DFT results

Crystal; System; Functional; Remark; Result
bare hexagonal La2O3(0001); ordered monolayer of the alcohol C8H18O (R-OH → RO* + H*, R = octyl, H* on a surface anion), 3.74 molecules per nm², 2 per cell; rev-vdW-DF2; includes a rearrangement of the surface; "total number of gauche linkages in the tails 0 per cell; mean number of surface anchoring bonds 3 per molecule; bond length ⟨r(O_mol–La_surf)⟩ 2.67 Å"
amorphous GeS2; one NH3 molecule, at one cell's lowest site, centred 2.55 Å from the nearest atom of the undisturbed glass, closest contact N to Ge 2.00 Å, at rest; r2SCAN+rVV10; a learned potential made the glass; "highest harmonic frequency of the guest (host atoms fixed) 3390 cm-1; 2nd highest harmonic eigenfrequency of the guest with the glass immobilised 3280 cm-1; 3rd largest harmonic wavenumber of the guest species with the host immobilized 3100 cm-1; ω_harm of the guest (4th highest mode, fixed host) 1590 cm-1; ω_harm of the guest (5th highest mode, fixed host) 1540 cm-1; ω_harm of the guest (6th highest mode, fixed host) 1330 cm-1"
S-vacancy–2F complex near the interface of an amorphous HfO2 overlayer on monolayer MoS2; distance to interface 1 = 1.5 Å, in 1L-MoS2; r2SCAN+rVV10; "one site in one model; not checked against measurements"; "passivation reaction energy (negative = exothermic) with F2 molecules as the reservoir, EF at mid-gap of monolayer MoS2 -7.40 eV; passivation reaction energy (negative if exothermic) from 2 HF, releasing H2 (Fermi level at mid-gap of monolayer MoS2) -1.77 eV"
Ba-doped monoclinic Hf0.5Zr0.5O2 (P21/c) with Ba on 6.25% of cation sites and charge-compensating vacancies on 3.12% of O sites; epitaxially strained to the (001) plane of the polar phase at 0% biaxial strain, in its own lowest-energy orientation, single Hf15Zr15Ba2O62 SQS; HSE06 on r2SCAN+rVV10 geometries; not checked against measurements; "offset of the highest occupied level from that of the polar Pca2_1 film, aligned at the anions -0.05 eV; CBM position referenced to the CBM of the polar Pca21 film, using anion alignment 0.08 eV"